DFT results

gas-phase dissociative ionization e⁻ + Mo(NtBu)2Cl → Mo(NtBu)2⁺ + Cl + 2 e⁻ by PBE0-D3(BJ)//ωB97X-D3(BJ) (remark: not checked against measurements) → thermochemical onset at 0 K 10.89 eV
Pd₂LaSi₂ (I4/mmm), r2SCAN structure by HSE → mean Fermi velocity vF 8.25 ×10⁵ m/s
Pca2_1 Hf₀.₅Zr₀.₅O₂ (010) slab in vacuum (6 cation layers), polar axis c, Hf and Zr in alternate planes, with 2 × (O replaced by 2 F) on each face per 27 Å² cell by r2SCAN+rVV10 (remark: not checked against measurements; it may have no barrier to the lower form; only metastable; the k-mesh can miss a band edge) → IP (average of both sides) 7.69 eV, depth of the conduction band minimum below the vacuum level, averaged over both faces 3.26 eV, calculated bandgap (counting any surface states) 4.43 eV
diamond cubic Si, interstitial H paired with interstitial H, charge 0, nearly D2d symmetry, local vibrational mode: the 2nd highest of 4, mainly a rattling of the whole H2 molecule by r²SCAN → kinetic energy distribution (KED) fraction for one of the two H atoms in the defect 0.53, fractional contribution to the mode's kinetic energy from the defect's other hydrogen atom 0.43, angle of the mode eigenvector to a ⟨100⟩ axis at one of the defect's two hydrogen atoms 20 deg
GaSb (F4̄3m), Se_Sb at the ISF on the (111) plane, charge +1 by HSE06 on r2SCAN geometries (remark: not checked against measurements) → dopant segregation energy at the site closest to the fault plane, taken from the side of the polar fault with the lower dopant energy, negative values meaning segregation is favored -0.006 eV
amorphous Ta₂O₅ film surface with an areal OH density of 4.7/nm², H2O adsorbed on a full inhibitor layer of acetic acid (bound by AcOH + OH* → C2H3O2* + H2O; 3.9 per nm²), 1.27 nm² cell, gas at 10 Pa by transition-state theory on r2SCAN+rVV10 (remark: this method missed its lab check on layers' densities and losses; includes a rearrangement of the surface; one patch of a glass that a learned potential made; the reference surface relaxed to a lower form; the slab has a lower form) → log10 of the equilibrium site occupancy (fraction of sites) by the intact molecule at 250 °C, neglecting reactions -2.7
Al(CH3)3 adsorbed on Al/Ni-terminated NiAl(110) precovered with 1.2 iPr-amd per nm², 1.64 nm² cell, iPr-amd: N,N'-diisopropylacetamidinate by optB88-vdW//rev-vdW-DF2 (remark: the same calculation in rev-vdW-DF2 missed its lab check on clean surfaces; the clean surface's cell may differ in width) → ΔE_ads relative to the clean surface (positive = weaker adsorption) 0.32 eV
a-InGaZnO₄, O atom (bonded to 1 In, 1 Ga and 2 Zn; 3.81 Å from the defect) at interstitial H (charge -1; as a hydroxyl; nearest metals Zn at 2.5 Å, Ga at 2.6 Å, Ga at 2.6 Å, Zn at 2.7 Å and In at 3.0 Å) by LAK on r2SCAN geometries (remark: such values missed their lab check; a learned potential made the glass; it may ionize in a larger cell; metals trap two of the electrons, and in HSE06 such forms are almost never as stable as charge +1; includes a lasting rearrangement of the glass) → nuclear quadrupole coupling constant C_Q of ¹⁷O 2.37 MHz
MoO(NH)(OH)Cl₂(ad) → Mo(NH)(OH)Cl₂(ad) + O(ad) on β-Mo₂N(001) (Mo/N-terminated) by r2SCAN+rVV10//rev-vdW-DF2 (remark: the same calculation in rev-vdW-DF2 missed its lab check) → ETS − EIS, with the adsorbed reactant as initial state 1.46 eV
surface reaction SiIN(C(CH₃)(NCH₃))(CH₃)(ads) → Me-amd(ads) + SiI(ads) on CoSi₂(111) (Si termination), Me-amd: N,N'-dimethylacetamidinate by harmonic transition-state theory on optB88-vdW//rev-vdW-DF2 (remark: the same calculation in rev-vdW-DF2 missed its lab check on barriers) → log10(kf/s⁻¹) at 200 °C 1.2, log10(kf/s⁻¹) at 300 °C 3.2, log10(kf/s⁻¹) at 400 °C 4.6, log10 of the reverse rate constant in s⁻¹ at 300 °C, per site at unit coverages 6.1
indium gallium oxide (amorphous, 1 In per 1 Ga), O atom (bonded to 3 In and 1 Ga; 3.94 Å from the defect) at an O vacancy (charge +2; the missing O was bonded to 2 In and 1 Ga; nearest metals In at 2.1 Å, In at 2.7 Å, Ga at 3.0 Å, Ga at 3.1 Å and Ga at 3.2 Å) by r²SCAN (remark: not checked against measurements; a learned potential made the glass; includes a lasting rearrangement of the glass; without the cell's charged background, about 0.2 eV higher per unit of positive charge; with the core hole its sign may differ) → O 1s BE shift (initial state only) vs. mean O BE of the defect-free film 0.09 eV, initial-state oxygen 1s core-electron binding energy minus that of the same atom without the defect -0.18 eV
amorphous In-Zn oxide (In:Zn = 5:1), O atom (bonded to 4 In; to 5 In without the defect; 3.59 Å from the defect) at an O vacancy (charge +2; the missing O was bonded to 3 In and 1 Zn; nearest metals Zn at 2.5 Å, In at 2.6 Å, In at 2.7 Å, In at 2.7 Å and In at 3.0 Å) by r²SCAN (remark: such values missed their lab check; a learned potential made the glass) → nuclear quadrupole coupling constant C_Q of ¹⁷O -1.88 MHz, asymmetry ηQ of the quadrupole coupling tensor 0.70